Computed values

transition-state theory with Eckart tunneling on PBE0-D3(BJ)//ωB97X-D3(BJ) run on the gas-phase ligand exchange Hf(CH3O)4 + SiH2Cl2 → Hf(CH3O)3Cl + SiH2ClOCH3 (remark: not checked against measurements; overstated, as the saddle lies below the reactants) finished: log₁₀ of the rate coefficient in cm³ molecule⁻¹ s⁻¹ at 100 °C in the high-pressure limit = -12.5, log₁₀ of the rate coefficient in cm³ molecule⁻¹ s⁻¹ at 200 °C in the high-pressure limit = -13.1, log₁₀ of the rate coefficient in cm³ molecule⁻¹ s⁻¹ at 300 °C in the high-pressure limit = -13.4, log₁₀ of the rate coefficient in cm³ molecule⁻¹ s⁻¹ at 400 °C in the high-pressure limit = -13.6
r2SCAN+rVV10 run on H/Ru(10-10) with 4.4 H atoms nm⁻² adsorbed on the originally clean surface, lateral cell area of 0.92 nm² (remark: its electronic state is in doubt; r2SCAN+rVV10's magnetism here may be an artefact) finished: mean Bader charge of added H bonded to 2 Ru = -0.27 e, mean length of the H-Ru bonds formed by added H with Ru coordination number 2 = 1.801 Å